When Sc3AlB4N2 in R-3m (spin-orbit: if heavy) is calculated with phonons alone in r2SCAN, at 300 K, the resistivity due to electron-phonon scattering at 300 K is 24.93 μΩ cm and the electron λ_mfp (300 K, r2SCAN, any SOC correction applied) is 8.6 nm.
When rhombohedral CNTiZr in R3m (spin-orbit: if heavy) is calculated with phonons alone in r2SCAN, at 300 K, the resistivity due to electron-phonon scattering at 300 K is 15.42 μΩ cm and the electron λ_mfp (300 K, r2SCAN, any SOC correction applied) is 6.7 nm.
We ran phonons alone in r2SCAN, at 300 K on AlB2-type BaGa2 (spin-orbit: if heavy) and found that its resistivity due to electron-phonon scattering at 300 K is 82.85 μΩ cm and its electron λ_mfp (300 K, r2SCAN, any SOC correction applied) is 3.8 nm.
We ran the Boltzmann equation for a metal (on r2SCAN's electron-phonon coupling, with PBEsol's spin-orbit correction) on hexagonal Sn2Ta in P6_222 (spin-orbit: if heavy) and found that its resistivity due to electron-phonon scattering at 300 K is 71.47 μΩ cm, its minimum over directions of the phonon-limited resistivity ρ at 300 K (r2SCAN, with SOC correction if any) is 65.10 μΩ cm, its resistivity anisotropy ρ_max/ρ_min (r2SCAN, with any spin-orbit correction) is 1.15, its electron mean free path λ (300 K) is 4.0 nm, its r2SCAN Drude scattering time τ of electrons at 300 K, including any SOC correction is 7.7 fs and its line resistivity at 8 nm linewidth and 300 K (square cross-section, r2SCAN with any spin-orbit coupling correction) is 81.3 μΩ cm.
We ran phonons alone in r2SCAN, at 300 K on Sc4As3Se in Pm-3m (spin-orbit: if heavy) and found that its resistivity due to electron-phonon scattering at 300 K is 18.20 μΩ cm and its electron λ_mfp (300 K, r2SCAN, any SOC correction applied) is 13.7 nm.
We ran phonons alone in PBEsol, with the spins held in order, at 300 K on tetragonal Co4Ni4Pd in I4/mmm and found that its resistivity due to electron-phonon scattering at 300 K is 2.34 μΩ cm and its electronic mean free path ℓ (300 K, phonon scattering only) is 65.4 nm.
We ran phonons alone in r2SCAN, at 300 K on tetragonal MoNb2 in I4/mmm (spin-orbit: if heavy) and found that its resistivity due to electron-phonon scattering at 300 K is 10.02 μΩ cm and its electron λ_mfp (300 K, r2SCAN, any SOC correction applied) is 7.2 nm.
We ran the Boltzmann equation for a metal (on r2SCAN's electron-phonon coupling, with PBEsol's spin-orbit correction) on tetragonal Mo3Ta in P4/mmm (spin-orbit: if heavy) and found that its resistivity due to electron-phonon scattering at 300 K is 4.97 μΩ cm, its minimum over directions of the phonon-limited resistivity ρ at 300 K (r2SCAN, with SOC correction if any) is 4.87 μΩ cm, its resistivity anisotropy ρ_max/ρ_min (r2SCAN, with any spin-orbit correction) is 1.03, its electron λ_mfp (300 K, r2SCAN, any SOC correction applied) is 18.3 nm, its r2SCAN Drude scattering time τ of electrons at 300 K, including any SOC correction is 18.8 fs and its line resistivity at 8 nm linewidth and 300 K (square cross-section, r2SCAN with any spin-orbit coupling correction) is 15.8 μΩ cm.
We ran phonons alone in r2SCAN, at 300 K on Sc3RuC4 in C2/m (spin-orbit: if heavy) and found that its resistivity due to electron-phonon scattering at 300 K is 46.06 μΩ cm and its electron mean free path λ (300 K) is 8.5 nm.
When LiY2AlB8 in Amm2 (spin-orbit: if heavy) is calculated with phonons alone in r2SCAN, at 300 K, the resistivity due to electron-phonon scattering at 300 K is 10.45 μΩ cm and the electron λ_mfp (300 K, r2SCAN, any SOC correction applied) is 21.4 nm.
When NiAs (P63/mmc) is measured, the resistivity is 200 μΩ cm (niccolite, natural mineral sample). When nickeline (nickel arsenide) in P6_3/mmc (spin-orbit: if heavy) is calculated with phonons alone in r2SCAN, at 300 K, the resistivity due to electron-phonon scattering at 300 K is 14.68 μΩ cm and the electron λ_mfp (300 K, r2SCAN, any SOC correction applied) is 6.3 nm.
When trigonal As2In3Te in P-3m1 (spin-orbit: if heavy) is calculated with the Boltzmann equation for a metal (on r2SCAN's electron-phonon coupling, with PBEsol's spin-orbit correction), the resistivity due to electron-phonon scattering at 300 K is 14.17 μΩ cm, the minimum over directions of the phonon-limited resistivity ρ at 300 K (r2SCAN, with SOC correction if any) is 13.50 μΩ cm, the resistivity anisotropy ρ_max/ρ_min (r2SCAN, with any spin-orbit correction) is 1.17, the electron λ_mfp (300 K, r2SCAN, any SOC correction applied) is 18.0 nm, the r2SCAN Drude scattering time τ of electrons at 300 K, including any SOC correction is 13.2 fs and the line resistivity at 8 nm linewidth and 300 K (square cross-section, r2SCAN with any spin-orbit coupling correction) is 44.1 μΩ cm.
We ran phonons alone in PBEsol, with the spins held in order, at 300 K on rhombohedral Co3Fe4Sn in R-3m and found that its resistivity due to electron-phonon scattering at 300 K is 11.44 μΩ cm and its electronic mean free path ℓ (300 K, phonon scattering only) is 14.2 nm.
We ran phonons alone in PBEsol, with the spins held in order, at 300 K on cubic AlCoFe2 in F-43m and found that its resistivity due to electron-phonon scattering at 300 K is 12.35 μΩ cm and its electronic mean free path ℓ (300 K, phonon scattering only) is 14.8 nm.
When VN (Fm-3m) is measured, the resistivity is 85.9 μΩ cm. When hexagonal vanadium nitride (VN) in P6_3/mmc (spin-orbit: if heavy) is calculated with phonons alone in r2SCAN, at 300 K, the resistivity due to electron-phonon scattering at 300 K is 19.71 μΩ cm and the electron λ_mfp (300 K, r2SCAN, any SOC correction applied) is 11.0 nm.
When cubic Sb7Sc8Te in Fm-3m (spin-orbit: if heavy) is calculated with the Boltzmann equation for a metal (on r2SCAN's electron-phonon coupling, with PBEsol's spin-orbit correction), the resistivity due to electron-phonon scattering at 300 K is 20.16 μΩ cm, the minimum over directions of the phonon-limited resistivity ρ at 300 K (r2SCAN, with SOC correction if any) is 20.16 μΩ cm, the resistivity anisotropy ρ_max/ρ_min (r2SCAN, with any spin-orbit correction) is 1.00, the electron λ_mfp (300 K, r2SCAN, any SOC correction applied) is 18.3 nm, the r2SCAN Drude scattering time τ of electrons at 300 K, including any SOC correction is 29.3 fs and the line resistivity at 8 nm linewidth and 300 K (square cross-section, r2SCAN with any spin-orbit coupling correction) is 45.8 μΩ cm.
When tetragonal C4TaTi2V in I-4m2 (spin-orbit: if heavy) is calculated with the Boltzmann equation for a metal (on r2SCAN's electron-phonon coupling, with PBEsol's spin-orbit correction), the resistivity due to electron-phonon scattering at 300 K is 46.22 μΩ cm, the minimum over directions of the phonon-limited resistivity ρ at 300 K (r2SCAN, with SOC correction if any) is 43.06 μΩ cm, the resistivity anisotropy ρ_max/ρ_min (r2SCAN, with any spin-orbit correction) is 1.26, the electron λ_mfp (300 K, r2SCAN, any SOC correction applied) is 3.4 nm, the r2SCAN Drude scattering time τ of electrons at 300 K, including any SOC correction is 4.5 fs and the line resistivity at 8 nm linewidth and 300 K (square cross-section, r2SCAN with any spin-orbit coupling correction) is 51.0 μΩ cm.
When orthorhombic AlCu4Zn in Amm2 (spin-orbit: if heavy) is calculated with phonons alone in r2SCAN, at 300 K, the resistivity due to electron-phonon scattering at 300 K is 4.25 μΩ cm and the electron λ_mfp (300 K, r2SCAN, any SOC correction applied) is 20.1 nm.
We ran phonons alone in PBEsol, with the spins held in order, at 300 K on monoclinic CoFe2Ni3Pt3 in C2 and found that its resistivity due to electron-phonon scattering at 300 K is 4.42 μΩ cm and its electronic mean free path ℓ (300 K, phonon scattering only) is 43.0 nm.
When tetragonal SSc2Si in I4_1/amd (spin-orbit: if heavy) is calculated with phonons alone in r2SCAN, at 300 K, the resistivity due to electron-phonon scattering at 300 K is 23.29 μΩ cm and the electron λ_mfp (300 K, r2SCAN, any SOC correction applied) is 18.3 nm.
When CTi2Tl MAX phase (spin-orbit: if heavy) is calculated with the Boltzmann equation for a metal (on r2SCAN's electron-phonon coupling, with PBEsol's spin-orbit correction), the resistivity due to electron-phonon scattering at 300 K is 13.53 μΩ cm, the minimum over directions of the phonon-limited resistivity ρ at 300 K (r2SCAN, with SOC correction if any) is 9.80 μΩ cm, the resistivity anisotropy ρ_max/ρ_min (r2SCAN, with any spin-orbit correction) is 5.77, the electron λ_mfp (300 K, r2SCAN, any SOC correction applied) is 16.7 nm, the r2SCAN Drude scattering time τ of electrons at 300 K, including any SOC correction is 30.2 fs and the line resistivity at 8 nm linewidth and 300 K (square cross-section, r2SCAN with any spin-orbit coupling correction) is 21.3 μΩ cm.
We ran the Boltzmann equation for a metal (on r2SCAN's electron-phonon coupling, with PBEsol's spin-orbit correction) on cubic O6ReTc in Fm-3m (spin-orbit: if heavy) and found that its resistivity due to electron-phonon scattering at 300 K is 7.92 μΩ cm, its minimum over directions of the phonon-limited resistivity ρ at 300 K (r2SCAN, with SOC correction if any) is 7.92 μΩ cm, its resistivity anisotropy ρ_max/ρ_min (r2SCAN, with any spin-orbit correction) is 1.00, its electron λ_mfp (300 K, r2SCAN, any SOC correction applied) is 17.3 nm, its r2SCAN Drude scattering time τ of electrons at 300 K, including any SOC correction is 20.8 fs and its line resistivity at 8 nm linewidth and 300 K (square cross-section, r2SCAN with any spin-orbit coupling correction) is 14.9 μΩ cm.
We ran phonons alone in r2SCAN, at 300 K on cubic GaMg3N in Pm-3m (spin-orbit: if heavy) and found that its resistivity due to electron-phonon scattering at 300 K is 13.40 μΩ cm and its electron λ_mfp (300 K, r2SCAN, any SOC correction applied) is 12.7 nm.
When trigonal P2SSc3 in P-3m1 (spin-orbit: if heavy) is calculated with phonons alone in r2SCAN, at 300 K, the resistivity due to electron-phonon scattering at 300 K is 14.94 μΩ cm and the electron λ_mfp (300 K, r2SCAN, any SOC correction applied) is 14.5 nm.